DFT results

crystal, case, theory, remark, result
"amorphous Si2N2O with 1.7 NH2, 3.4 OH and 3.4 NH per nm²", "etch step (*N)(*O)2Si(NH2) + HF(g) + HF(g) → (*O)2SiF(NH2) + *NH + HF(g) (HF breaking the Si-N back bond, with a second HF as the proton's relay), at the Si that starts bonded to O at 1.63, O at 1.64, N at 1.71 and N at 1.72 Å, whose 1.72 Å bond breaks, 1.18 nm² cell", r2SCAN+rVV10, "one patch of a glass that a learned potential made; one site of one small amorphous model; the surface is metastable, as it has a lower form", vibrational zero-point term in the energy of co-adsorption of both unreacted molecules 0.16 eV
amorphous SiO2 with 1.4 free OH per nm², "etch step (*O)SiF3 + HF(g) + NH3(g) → *OH + NH3(g) + SiF4(g) (HF breaking the last Si-O back bond, with NH3 as the proton's relay; once the site has reacted with 2 HF), at the Si that starts bonded to F at 1.56, F at 1.57, F at 1.58 and O at 1.59 Å, whose 1.59 Å bond breaks, 1.45 nm² cell", r2SCAN+rVV10, "one patch of a glass that a learned potential made; one site of one small amorphous model; the surface is metastable, as it has a lower form", vibrational zero-point term in the energy of co-adsorption of both unreacted molecules 0.17 eV; zero-point correction ΔE_ZPE to the energy of reaction from isolated reactants to isolated products 0.06 eV
amorphous Si₃N₄ surface terminated with 4.3 NH₂ and 4.3 NH per nm², "etch step (*N)2(*NH)Si(OH) + H2O(g) + H2O(g) → (*N)2Si(OH)2···*NH2 + H2O(g) (H2O adding across the Si-N back bond (to *NH), with a second H2O as the proton's relay), at the Si that starts bonded to O at 1.64, N at 1.71, N at 1.79 and N at 1.86 Å, 1.16 nm² cell", r2SCAN+rVV10, "one patch of a glass that a learned potential made; one site of one small amorphous model; the surface is metastable, as it has a lower form", vibrational zero-point term in the energy of co-adsorption of both unreacted molecules 0.21 eV